First-principles data

Compound  System  Theory  Remark  Metastable acceptor ionization energy (0/1-) [eV]
ferroelectric orthorhombic HfO2  Mg(Hf)-Mg(Hf)  DFT-r2SCAN  the host may rearrange around Mg_Hf–Mg_Hf(0)  0.49